- Cl/Si(110), reaction SiH4(g) + Cl* → H* + SiH3Cl(g) (exchange with a surface group; the two bonds swap partners) at a surface Si atom, 1.25 nm² surface cell: RPBE//r2SCAN+rVV10 (remark: not checked against measurements; includes the strain of a crowded layer) activation barrier (from the adsorbed state) 2.83 eV, transition-state energy (relative to the separated reactants) 2.92 eV, reverse barrier (from the adsorbed products) 3.63 eV, overall barrier (largest rise from any state to a later one, desorption included) 2.92 eV
- α-cristobalite SiO2(101) with 4.9 single silanols per nm², reaction O-SiMe3* + HfCl4 → O-HfCl3* + SiMe3Cl (inhibitor's displacement; following O-H* + SiMe3(NMe2) → O-SiMe3* + HNMe2; the grafted Si is bonded to one O of the surface), 1.63 nm² cell: r2SCAN+rVV10 (remark: not checked against measurements) activation barrier (from the adsorbed state) 1.96 eV, transition-state energy (relative to the separated reactants) 0.86 eV, reverse barrier (from the adsorbed products) 1.54 eV, overall barrier (largest rise from any state to a later one, desorption included) 1.96 eV